Calculated properties

Calculations on GaB2As3 (P63mc) (+1% equibiaxial strain in (0001), other strain components zero) with PET-OMat-S (machine-learned potential) yield a strain energy per atom of 2.198 meV atom⁻¹ and a mean in-plane stress (negative in compression) of 2.059 GPa. With r²SCAN, we obtain for SiGe4C3 (I-42m) (+4.5% equibiaxial strain in (100), other strain components zero) a strain energy per atom of 55.19 meV atom⁻¹ and a mean in-plane stress (negative in compression) of 12.74 GPa. Calculations on BaMg2Si2O7 (C2/c) (+2% [100] uniaxial strain) with PET-OMAD-S (machine-learned potential) yield a strain energy per atom of 0.992 meV atom⁻¹ and a stress along the uniaxial loading direction (positive for tension) of 1.151 GPa. Calculations on PbSnO3 (C2/m) (+0.75% biaxial strain in the (001) plane) with r2SCAN+rVV10 yield a strain energy per atom of 0.926 meV atom⁻¹ and a mean in-plane stress (negative in compression) of 1.549 GPa. Calculations on In3Al2N2P3 (R3m) (-2% biaxial strain in the (0001) plane) with PET-MAD-S 1.6 (machine-learned potential) yield a strain energy per atom of 9.803 meV atom⁻¹ and a mean in-plane stress (negative in compression) of -4.114 GPa. Calculations on 413 MAX phase Ti4AlN3 (+1% biaxial strain parallel to (10-10)) with MACE-MPA-0 (machine-learned potential) yield a strain energy per atom of 3.157 meV atom⁻¹ and a mean in-plane stress (negative in compression) of 4.365 GPa. Calculations on ordered Cd0.4Zn0.6S0.2Te0.8 (R3m) (applied [1-100]–[11-20] shear of +6.75%) with r²SCAN yield a strain energy per atom of 7.184 meV atom⁻¹ and a shear component of the stress tensor of 1.108 GPa. Calculations on Bi8Te3 (R-3m) (-2% [0001] uniaxial strain) with r2SCAN+D3(BJ) yield a strain energy per atom of 1.189 meV atom⁻¹ and a stress along the uniaxial loading direction (positive for tension) of -0.550 GPa. With N12, we obtain for epsilon-FeSi (-4.5% biaxial strain parallel to (110)) a strain energy per atom of 73.23 meV atom⁻¹ and a mean in-plane stress (negative in compression) of -24.92 GPa. Calculations on AgAuGa2Se4 (I-4) (+2.25% [100] uniaxial strain) with SevenNet-l3i5 (machine-learned potential) yield a strain energy per atom of 1.093 meV atom⁻¹ and a stress along the uniaxial loading direction (positive for tension) of 0.654 GPa. Calculations on Ba2BiTaO6 (R-3) (applied [1-100]–[0001] shear of +1.2%) with r²SCAN yield a strain energy per atom of 0.025 meV atom⁻¹ and a shear component of the stress tensor of 0.314 GPa. With PET-OMat-S (machine-learned potential), we obtain for Ba2La2O5 (P21/c) (+0.75% biaxial strain parallel to (001)) a strain energy per atom of 0.743 meV atom⁻¹ and a mean in-plane stress (negative in compression) of 0.843 GPa. With r2SCAN+D3(BJ), we obtain for Te2Se (R3m) (-1.2% biaxial strain parallel to (0001)) a strain energy per atom of 2.320 meV atom⁻¹ and a mean in-plane stress (negative in compression) of -0.997 GPa. Calculations on ordered SnS0.4Se0.2Te0.4 (R-3m) (+1.6% equibiaxial strain in (0001), other strain components zero) with PET-OMAD-S (machine-learned potential) yield a strain energy per atom of 4.466 meV atom⁻¹ and a mean in-plane stress (negative in compression) of 1.629 GPa. With PET-OMAD-S (machine-learned potential), we obtain for cubic inverse perovskite Ca3GeO (+3% equibiaxial strain in (001), other strain components zero) a strain energy per atom of 16.32 meV atom⁻¹ and a mean in-plane stress (negative in compression) of 3.967 GPa. Calculations on ordered In0.5Ga0.5Sb (P4/mmm) (+1% [110] uniaxial strain) with GGA-PBEsol (remark: doubtful: the k-mesh, or the interpolation on it, may be too coarse) yield a strain energy per atom of 0.833 meV atom⁻¹ and a stress along the uniaxial loading direction (positive for tension) of 1.005 GPa. Calculations on Hf2Mn3Fe (R-3m) (+2.25% equibiaxial strain in (10-10), other strain components zero) with GGA-PBEsol (remark: doubtful) yield a strain energy per atom of 19.30 meV atom⁻¹. With r²SCAN, we obtain for In6TaVO8 (Pmm2) (+0.8% biaxial strain parallel to (001)) a strain energy per atom of 0.399 meV atom⁻¹ and a mean in-plane stress (negative in compression) of 0.483 GPa. Calculations on IrRh5Al8 (P2/m) (+1.5% biaxial strain in the (001) plane) with r²SCAN (remark: doubtful) yield a strain energy per atom of 5.986 meV atom⁻¹. Calculations on Fe2NiB (I-4) (+3% uniaxial strain along [100]) with PET-OMat-S (machine-learned potential) yield a strain energy per atom of 2.568 meV atom⁻¹ and a stress along the uniaxial loading direction (positive for tension) of 2.595 GPa. With PET-MAD-S 1.6 (machine-learned potential), we obtain for 2H-ZnSe (-1.5% [11-20] uniaxial strain) a strain energy per atom of 1.344 meV atom⁻¹ and a stress along the uniaxial loading direction (positive for tension) of -1.242 GPa. Calculations on Mn5Si3 (P63/mcm) (+1% biaxial strain parallel to (0001)) with GGA-PBEsol yield a strain energy per atom of 3.211 meV atom⁻¹ and a mean in-plane stress (negative in compression) of 5.201 GPa. With PET-MAD-S 1.6 (machine-learned potential), we obtain for Zr2PbP (P63/mmc) (-1.5% equibiaxial strain in (10-10), other strain components zero) a strain energy per atom of 6.922 meV atom⁻¹ and a mean in-plane stress (negative in compression) of -3.424 GPa. With r²SCAN, we obtain for In2HfBr2I4 (C2/m) (+3% biaxial strain parallel to (100)) a strain energy per atom of 4.063 meV atom⁻¹ and a mean in-plane stress (negative in compression) of 0.503 GPa.